Simulation summary

Task: estimate the MACE-MPA-0 (machine-learned potential) result for Mg2Ge2Se2STe3 (space group Cm).
Answer: volume per atom 26.6 Å³ per atom

Q: What does GGA-PBEsol give for Pt5P2 (space group C2/c)?
A: The volume per atom is 15.2 Å³ per atom.

Task: estimate the HSE06 result for FrLi2As (space group Pmmn).
Answer: volume per atom 27.6 Å³ per atom

Task: estimate the HSE06 result for ZrNiGe half-Heusler.
Answer: volume per atom 16.6 Å³ per atom